Within r2SCAN-D4//ωB97X-D3(BJ), gaseous [GaH3]2 (name: gallium trihydride dimer) (remark: not checked against measurements) is found to have an AIE (cation is a loosely bound fragment complex) of 8.95 eV, an adiabatic electron affinity (rearranged anion) of 0.78 eV and a vertical electron detachment energy of the rearranged anion of 3.11 eV.
Within PBEsol on HSE06 geometries, the C–C complex (C_i–C_i) in cubic diamond (carbon) (charge -1, spin 1/2, about C1 symmetry, nucleus: C with 4 C at 1.55 to 1.56 Å, 4.39 Å from the atom with the most spin) is found to have a carbon-13 contact hyperfine coupling of 31.4 MHz, a dipolar part of the ¹³C hyperfine interaction, (A∥ − A_iso)/2 of 1.41 MHz and a site spin magnetisation (Voronoi-cell integration) of 0.015 electrons.
Within PBE0-D3(BJ), the gas-phase reaction Nb(NEtMe)5 + H2O → Nb(NEtMe)4(OH) + HNEtMe (remark: not checked against measurements; the reactants first form a complex; the barrier from the reactants' complex may be much higher) is found to have an enthalpy of activation at 298 K (one step, relative to separated reactants) of -1.7 kJ mol⁻¹ and a ΔS_act at 298 K, 1 bar (one step, reactants at infinite separation) of -165 J/(mol K).
Slip by 1/2[1-10] on (111) in ZnS (F-43m) (in the shuffle set) was studied in HSE06 on r2SCAN geometries (remark: not checked against measurements), where its γus (normal relaxation only) equals 957 mJ/m².
Within RPBE//r2SCAN+rVV10, the reaction SiH4(g) → SiH3* + H* (dissociative adsorption; SiH3 goes to the Al adatom and H to the Al rest atom) at an adatom and the nearest rest atom (bare Al and bare Al) on clean 2×2-reconstructed AlN(0001) with aluminum adatoms (A_cell = 1.00 nm²) (remark: r2SCAN+rVV10 missed its lab check on barriers; other bonds change too; the product isn't quite the equation's) is found to have a reverse barrier (from an intermediate) of 1.15 eV.
an α-In2Se3 vdW bilayer stacked AbBcA BaCcB with fourfold coordination in the two outer cation planes (notation starts at the bottom, capitals mark anions, subject to a perpendicular field D/ε0, positive when directed upward, structure kept fixed, step is the potential change from the lower vacuum to the upper, net of the bare applied-field drop) was studied in LDA (remark: not checked against measurements), where its electrostatic potential jump at a displacement field of 2 V/nm equals 3478.0 mV.
Within r2SCAN, an O atom (bonded to 1 In, 2 Ga and 1 Zn; 3.07 Å from the defect) at interstitial H (charge +1; as a hydroxyl; nearest metals Zn at 2.4 Å, Ga at 2.6 Å, Ga at 2.6 Å, In at 3.1 Å and Zn at 3.2 Å) in reduced-density amorphous InGaZnO4 (ρ = 5.53 g cm⁻³) (remark: such values missed their lab check; a learned potential made the glass) is found to have a nuclear quadrupole coupling constant C_Q of ¹⁷O of -2.91 MHz and an EFG asymmetry parameter η of 0.37.
the pre-reaction complex of the gas-phase ligand exchange Al(CH3)2Cl + Al(C2H5)3 → Al(C2H5)(CH3)2 + Al(C2H5)2Cl (in the singlet electronic state) was studied in ωB97X-D3(BJ), where its aluminum–chlorine distance for the bond that the reaction cleaves equals 2.13 angstrom, its Mayer bond order of the Al–Cl bond broken in the reaction equals 1.12, its aluminum–carbon distance for the bond that the reaction cleaves equals 2.16 angstrom, its Mayer bond order of the Al–C bond broken in the reaction equals 0.55, its Al–C separation for the bond created by the reaction equals 2.10 angstrom and its Mayer bond order of the new Al–C bond made by the reaction equals 0.58.
Within rev-vdW-DF2, adsorbed NH on the (111) surface of platinum (slab cell with a surface area of 1.29 nm²) is found to have a mean energy of formation per adsorbate from NH3(g) and H2(g) at 0.8 per nm² of 0.19 eV, a mean energy of formation per adsorbate from NH3(g) and H2(g) at 2.3 per nm² of 0.27 eV, a mean energy of formation per adsorbate from NH3(g) and H2(g) at 4.7 per nm² of 0.51 eV, a mean energy of formation per adsorbate from NH3(g) and H2(g) at 7.0 per nm² of 0.77 eV and a mean energy of formation per adsorbate from NH3(g) and H2(g) at 14.8 per nm² of 1.96 eV.
Within DD-PBE0 on HSE06 geometries, an oxygen divacancy (V_O–V_O) in o-hafnium(IV) oxide (Pca21) (charge +1, spin 1/2, on the O site with 3 Hf at a mean 2.10 Å and the O site with 4 Hf at a mean 2.18 Å, about C1 symmetry, nucleus: O with 3 Hf at 2.05 to 2.13 Å, 3.22 Å from the atom with the most spin) (remark: the electron may be partly the host's own) is found to have an isotropic part of the ¹⁷O hyperfine tensor of -7.05 MHz, a ¹⁷O anisotropic hfi parameter (A∥ − a)/2 of -3.77 MHz, a quadrupolar coupling constant χ of oxygen-17 of 1.21 MHz and a site spin magnetisation (Voronoi-cell integration) of 0.044 electrons.
Within harmonic transition-state theory on r2SCAN+rVV10//rev-vdW-DF2, the reaction O3* → O2* + O* on Rh(211) (remark: the same calculation in rev-vdW-DF2 missed its lab check on barriers; it probably has a faster way to split; no saddle, as the path falls straight to the products; the slab's lower magnetic state isn't used) is found to have a log10 of the forward rate constant in s⁻¹ at 200 °C of 13.0, a log10 of the forward rate constant in s⁻¹ at 300 °C of 13.1, a log10 of the forward rate constant in s⁻¹ at 400 °C of 12.9, a log10 of the reverse rate constant in s⁻¹ at 300 °C, per site at unit coverages of -11.6 and a log10 of the reactive sticking coefficient at 300 °C of 0.0.
wurtzite-structure AlN containing 16.7 at.% calcium and 16.7 at.% titanium relative to total cations ((0001)-oriented film at +3% biaxial strain, single Al32Ca8Ti8N48 special quasirandom structure) was studied in r2SCAN+rVV10, where its ECN of Al equals 3.8, its average bond length of Al equals 1.925 angstrom, its ECN of Ca equals 4.3, its average bond length of Ca equals 2.310 angstrom, its ECN of Ti equals 3.8 and its average bond length of Ti equals 1.943 angstrom.
Within spin-polarized r2SCAN+rVV10 on geometries relaxed without spin, a T-phase (P4mm) PbTiO3 (001) layer between two grounded Cr (001) contacts (17 cation layers, PbO-terminated, bcc Cr strained to match the film, abrupt interfaces, single domain) (remark: the same calculation in HSE06 missed its lab check; carriers spilled into the film in r2SCAN+rVV10, so barriers and fields reflect a pinned band edge, not the interface) is found to have an electron Schottky barrier height with polarization pointing away from the interface of -0.12 eV, an electron barrier height for polarization directed toward the interface of 0.01 eV, a p-type SBH (polarization away from the interface) of 2.17 eV and a hole barrier height for polarization directed toward the interface of 2.04 eV.
Within r2SCAN+rVV10, P21/c ZrO2 with 6.25% of the cations replaced by C (zero stress, one Zr30C2O64 special quasirandom structure (SQS)) is found to have a mass density of 5.585 g/cc and an effective polar vibrational mode frequency of 359 cm⁻¹.
Within r2SCAN + Landauer transport, Zn at the Σ11 (113)[1-10] symmetric tilt grain boundary in fcc Cu (substituting for Cu, 3.14 solute atoms per nm²) (remark: this method missed its lab check on pure metals' clean boundaries; may not be converged) is found to have a solute-induced increase in specific grain boundary resistance of 0.0131 fΩ m², a specific resistance of 0.0781 fΩ m², a mean electron reflectance of 8.14 % and an areal Landauer conductance of 1.042 ×10¹⁵ S/m².
Within r2SCAN+rVV10//rev-vdW-DF2, the reaction SiCl4* → SiCl3* + Cl* on Si-terminated TaSi2(10-12) (remark: not checked against measurements) is found to have a reaction energy relative to isolated adsorbed species, without coadsorbate interactions of -1.07 eV.